Mo2 Nb3 [#139], substitutional Mn on the Mo site, 1 out of 10
functional: PBEsol
density of states within about 0.4 eV of the Fermi energy: 0.742 states/eV per atom

(1 0 0) Cu1 K2 S4 V1 surface [#70], 4.0 Å thin film
functional: HSEsol
theoretical Eg: 1.20 eV

Ga3 In1 S1 Se3, substitutional Fe on the Ga site (next to 1 In, 1 S and 2 Se) in a sheet, 1 out of 12
functional: HSE06
remark: doubtful
theoretical largest gap near EF: 1.401 eV

Ba7Al10 [R-3m]
functional: r2SCAN
lattice parameter along the a axis: 6.057 angstrom
length of lattice vector c: 49.40 angstrom

VCl3 [P-31m], sheet, 2 layers
functional: PBEsol
E_vac − EF: 5.75 eV

Cu2SnCl6, sheet
functional: HSE06
ionization potential: 6.98 eV

C2 Ga2 Mo3 Ti1 [#156]
functional: r2SCAN
lattice parameter along the a axis: 3.052 angstrom
length of lattice vector c: 13.12 angstrom
density: 7.834 g/cc
mean nearest-neighbour distance: 2.267 angstrom
minimum atomic pair distance r_min: 2.096 angstrom

CdZnO2 [P2], Al substituting for Zn (site 2 of 2), 1 in 6
functional: HSE06
remark: doubtful: it includes the strain energy of another functional's geometry
ΔE_sub: -3.55 eV

In3 N8 Sc4 Y1 [#12], neutral vacant N site (next to 2 In and 4 Sc), 32-atom supercell, referenced to the pure elements
functional: SevenNet-l3i5+D3(BJ) (machine-learned potential)
energy of formation: 2.57 eV

Ba1 N3 W1 [#1], substitutional C on the N site (site 5 of 6), 1 out of 18
functional: r2SCAN
ΔE_sub: 1.23 eV

NbPt2 [Immm]
functional: r2SCAN+SOC
density of states within about 0.4 eV of the Fermi energy: 0.546 states/eV per atom

Cl1 H1 Lu1, ultrathin sheet
functional: r2SCAN
E_vac − EF: 3.05 eV